Formula, Symmetry, System, Functional, Remark, Result
Bi6HfO8(PO4)2, C2, "Sn atom occupying a Bi lattice site (Sn_Bi), site 4c at 0.01 0 0.35", r²SCAN with HSE06 band edges, -, number of unpaired spins in charge state +1 0.00; number of unpaired spins in charge state 0 1; number of unpaired spins in charge state -1 0.00
BaPd(SO4)2, C2/m, "F atom occupying an O lattice site (F_O), site 4i at 0.36 0 0.03", r²SCAN with HSE06 band edges, -, number of unpaired spins in charge state +1 0.00; number of unpaired spins in charge state 0 1; number of unpaired spins in charge state -1 0.00
Ag5(PO4)Se, P4/nmm, C atom occupying an O lattice site (C_O), r²SCAN with HSE06 band edges, further charges may be stable, number of unpaired spins in charge state 0 2; number of unpaired spins in charge state -1 1
YGaS3, Ama2, Zr atom occupying an Y lattice site (Zr_Y), r²SCAN+rVV10 with HSE06 band edges, further charges may be stable, number of unpaired spins in charge state +1 0.00; number of unpaired spins in charge state 0 1
PdGeSeS2, C2/m, Pd on Ge's site, r²SCAN+rVV10 with HSE06 band edges, -, number of unpaired spins in charge state +1 1; number of unpaired spins in charge state 0 0.00; number of unpaired spins in charge state -1 1; number of unpaired spins in charge state -2 0.00
cristobalite-type BAsO4, -, H interstitial defect (H_i), r²SCAN with HSE06 band edges, -, number of unpaired spins in charge state +1 0.00; number of unpaired spins in charge state 0 1; number of unpaired spins in charge state -1 0.00
petedunnite (CaZnSi2O6), C2/c, Zn on Ca's site, r²SCAN with HSE06 band edges, -, number of unpaired spins in charge state 0 0.00; number of unpaired spins in charge state -1 1; number of unpaired spins in charge state -2 0.00
wurtzite ZnSe, -, Zn-on-Se antisite defect (Zn_Se), r²SCAN with HSE06 band edges, -, number of unpaired spins in charge state +2 0.00; number of unpaired spins in charge state +1 1; number of unpaired spins in charge state 0 0.00; number of unpaired spins in charge state -1 1
In2Ti2O7, C2/m, interstitial H, r²SCAN with HSE06 band edges, -, number of unpaired spins in charge state +1 0.00; number of unpaired spins in charge state 0 1; number of unpaired spins in charge state -1 0.00
SrCa2O3, P-3m1, Li atom occupying a Ca lattice site (Li_Ca), r²SCAN with HSE06 band edges, further charges may be stable, number of unpaired spins in charge state 0 1; number of unpaired spins in charge state -1 0.00
AgIn2SbTe2, Cmc21, In vacancy, r²SCAN+rVV10 with HSE06 band edges, further charges may be stable, number of unpaired spins in charge state -1 0.00; number of unpaired spins in charge state -2 1
CdPtGeO5, C2/c, Cd on Pt's site, r²SCAN with HSE06 band edges, further charges may be stable, number of unpaired spins in charge state -1 1; number of unpaired spins in charge state -2 0.00